Simulation summary

crystal & system & method & remark & result \\
\hline
amorphous InGaZnO₄ with a low mass density of 4.75 g cm⁻³ & O atom (bonded to 2 In and 1 Ga; 3.67 Å from the defect) at an O vacancy (charge 0; the missing O was bonded to 2 In and 1 Zn; nearest metals In at 1.8 Å, Zn at 2.2 Å, In at 2.5 Å, Ga at 3.3 Å and In at 3.6 Å) & HSE06 on r2SCAN geometries & such values missed their lab check; a learned potential made the glass; includes a lasting rearrangement of the glass & ¹⁷O NMR quadrupolar coupling parameter C_Q 5.38 MHz \\
am-In₂O₃ & O atom (bonded to 4 In at 2.17 to 2.27 Å), defect-free, quenched sample 4 & r2SCAN with semicore states & such values missed their lab check; a learned potential made the glass & ¹⁷O NMR quadrupolar coupling parameter C_Q 2.59 MHz \\
amorphous In-Zn oxide (In:Zn = 5:1) & O atom (bonded to 3 In; 2.70 Å from the defect) at an O vacancy (charge 0; the missing O was bonded to 3 In; nearest metals In at 1.9 Å, In at 2.5 Å, In at 2.5 Å, In at 3.1 Å and In at 3.3 Å) & HSE06 on r2SCAN geometries & such values missed their lab check; a learned potential made the glass; it may ionize in a larger cell & ¹⁷O NMR quadrupolar coupling parameter C_Q 4.26 MHz \\
amorphous In-Ga-Zn-O (In:Ga:Zn = 1:3:6) & O atom (bonded to 2 In and 1 Zn; 3.19 Å from the defect) at interstitial H (charge +1; as a hydroxyl; nearest metals Ga at 2.4 Å, In at 2.6 Å, In at 2.6 Å, Zn at 2.7 Å and Zn at 2.9 Å) & DFT (r2SCAN) & such values missed their lab check; a learned potential made the glass & ¹⁷O NMR quadrupolar coupling parameter C_Q 4.76 MHz; η (EFG) 0.88 \\